PBE run on bct Si [I4/mmm] finished: lowest zone-center optical phonon frequency (negative if imaginary) = 145.6 1/cm
MACE-MPA-0 (machine-learned potential) run on SrPbSn₂O₆ [Amm2] finished: lowest zone-center optical phonon frequency (negative if imaginary) = -46.92 1/cm